DFT (LDA) run on CuAl8 (I4/mmm), (110) surface, 11.9 Å film finished: electron work function = 4.6 eV
MS0 run on zinc-blende ZnS (F-43m), Pd substituting for Zn, 1 of 16 replaced finished: computed widest DOS gap near the Fermi level EF = 1.680 eV, computed HOMO-LUMO energy gap ΔEHL = 0.000 eV [measured: undoped ZnS (β, F-43m): band gap 3.6 eV (0 K)]
hybrid DFT (HSE06) run on CrPd2Au6 (C2/m), (010) surface, 7.9 Å film (remark: not the ground state) finished: computed Eg = 0.0 eV
MVS run on rhombohedral Nb3CN2 (R32), Sb substituting for Nb (site 1 of 2), 1 of 24 replaced finished: density of states within about 0.4 eV of the Fermi energy = 0.353 states/eV per atom